With LDA, we obtain for Mo₃S₃SeTe₂ (Cm) (remark: doubtful: it includes the strain energy of another functional's geometry) a formation energy of -0.74 eV atom⁻¹.
Calculations on Mg₅ZnS₅Se (R3) with r2SCAN yield a formation energy of -1.50 eV atom⁻¹.